Calculated properties

Q: What does AM05 give for SrAg2PbCl6 (space group R-3) (remark: doubtful: it includes the strain energy of another functional's geometry)?
A: The E$_{form}$ is -1.2 eV/atom.

Task: estimate the DFT-PBEsol result for HfAu$_2$Ga (space group P4/mmm, no. 123).
Answer: E$_{form}$ -0.4 eV/atom

Task: estimate the PBEsol+D3 result for PbZn$_5$S$_4$Te$_2$ (space group Cm, no. 8) (remark: doubtful: it includes the strain energy of another functional's geometry).
Answer: E$_{form}$ -0.5 eV/atom

Q: What does DFT-PBEsol give for Zr$_6$In$_3$CAs$_2$ (space group Cm, no. 8)?
A: The E$_{form}$ is -0.7 eV/atom.